formula  system  method  remark  segregation energy from a substitutional site in bulk NiAl (negative if bound) [eV]
substitutional Ta at the Al site of the Σ5 (310)[001] symmetric tilt grain boundary in CsCl-type NiAl  substituting on the most compressed Al site, one solute atom per 0.78 nm²  r2SCAN meta-GGA  not checked against measurements  -0.24